Ra2GeO4 (I4/mmm, tetragonal), (001) facet, d_slab = 13.3 Å; r2SCAN+D3(BJ); E_vac − E_VBM 2.81 eV
Ti2Sm2O5S2 (I4/mmm, tetragonal), (101) facet, d_slab = 3.7 Å; r²SCAN; E_vac − E_VBM 5.74 eV
Ba2ThS6 (P42/nmc), (100) surface, 8.2 Å film; r2SCAN+SOC; E_vac − E_VBM 4.38 eV
cesium lead bromide Cs2PbBr4 (C2/m, monoclinic), (100) facet, d_slab = 18.7 Å; r²SCAN; E_vac − E_VBM 5.55 eV